According to DFT (r2SCAN), ZrRu2Ge2 (I4/mmm) has a computed energy band gap of 0.00 eV.
At the PBEsol+DMFT level, MnWB4 (P21/m) shows a computed energy band gap of 0.00 eV.
At the hybrid DFT (HSE06) level, a (100)-oriented surface of Ag2AuIn (I4/mmm) (t_film = 8.2 Å) shows a computed energy band gap of 0.00 eV.
According to HISS, a (100) film of Fr2SnI4 (about 12 Å thick (on the ordered crystal's own axes), with Br for the outermost I) has a computed energy band gap of 2.33 eV.
At the TASK level, a (11-20)-oriented surface of AsAu2PSr2 (P-6m2) (t_film = 8.8 Å) shows a computed energy band gap of 1.13 eV.
At the DFT (r2SCAN) level, a (11-20)-oriented surface of Ni3PtSc4 (R-3m) (t_film = 8.9 Å) shows a computed energy band gap of 0.00 eV.
According to DFT (r2SCAN), a (010)-oriented surface of Au6In2Pd (C2/m) (t_film = 6.2 Å) has a computed energy band gap of 0.00 eV.
According to HISS, a (110)-oriented surface of AuNb8 (I4/mmm) (t_film = 6.8 Å) has a computed energy band gap of 0.00 eV.
According to hybrid DFT (HSE06), Nb2Te (C2/m) has a computed energy band gap of 0.00 eV.
At the HISS level, a (110)-oriented surface of Cu4MnSc5 (P4/mmm) (t_film = 6.7 Å) shows a computed energy band gap of 0.00 eV.
According to hybrid DFT (HSE06), a (010)-oriented surface of BrHORb2 (P2_1/m) (t_film = 4.4 Å) has a computed energy band gap of 4.49 eV.
According to r2SCAN+SOC, a (0001) film of Li (about 15 Å thick, with Mg for the outermost Li) has a computed energy band gap of 0.00 eV.
At the HSE12s level, CsF2Tl (C2/m) shows a computed energy band gap of 4.80 eV.
At the DFT (LDA) level, the (001) surface of YS2 (P21/c) (15.4 Å film) shows a computed energy band gap of 1.05 eV.
At the N12-SX level, a thin film exposing the (10-10) face of AlO3Si (thickness t ≈ 8 Å (ordered-cell indices), Se substitution at the outermost O sites) shows a computed energy band gap of 3.30 eV.
At the HSE12 level, Cd2Li4S5SeSi2Te2 (P1) shows a computed energy band gap of 2.99 eV.
At the hybrid DFT (HSE06) level, a (100)-oriented surface of Cu2Ga7Sr3 (C2/m) (t_film = 9.1 Å) shows a computed energy band gap of 0.00 eV.
According to DFT (PBEsol), Bi2In6Ni (P-62m) has a computed energy band gap of 0.00 eV.
At the DFT (PBEsol) level, TlHgInBr6 (P312) shows a computed energy band gap of 1.92 eV.
According to DFT (LDA), Al2AsB2In4Sb7 (Imm2) has a computed energy band gap of 0.00 eV.
According to DFT (PBEsol), Al2CaNi2 (Fmmm) has a computed energy band gap of 0.00 eV.
At the hybrid DFT (HSE06) level, a (10-10)-oriented surface of AuCaSb (P6_3mc) (t_film = 16.1 Å) shows a computed energy band gap of 0.45 eV.
According to hybrid DFT (HSE06), a (10-10)-oriented surface of AuIn2La3Mg3 (P-62m) (t_film = 13.3 Å) has a computed energy band gap of 0.00 eV.
According to SCAN, WTaPt2 (C2/m) has a computed energy band gap of 0.00 eV.
According to r2SCAN0, BaCdSbBr (C2/m) has a computed energy band gap of 1.50 eV.
At the hybrid DFT (HSE06) level, a (11-20)-oriented surface of O6Pb3Sn (R-3) (t_film = 11.9 Å) shows a computed energy band gap of 1.93 eV.
According to HSE12s, a (010)-oriented surface of Li2O (Pnma) (t_film = 6.2 Å) has a computed energy band gap of 3.94 eV. Experiment gives bulk Li2O (Fm-3m) a band gap of 8.0 eV (single crystal).
At the hybrid DFT (HSE06) level, As2La2PdPt (P-6m2) shows a computed energy band gap of 0.00 eV.
According to r2SCAN+rVV10, a (10-10)-oriented surface of Fe2Si (P-62m) (t_film = 22.2 Å) has a computed energy band gap of 0.00 eV.
At the hybrid DFT (HSE06) level, Ge6MoZr2 (C222) shows a computed energy band gap of 0.00 eV.
At the DFT (PBEsol) level, Hg7MgS2Te6 (Pm) shows a computed energy band gap of 0.00 eV.
According to DFT (r2SCAN), a (010)-oriented surface of Fe2GaMn (Immm) (t_film = 10.0 Å) has a computed energy band gap of 0.00 eV.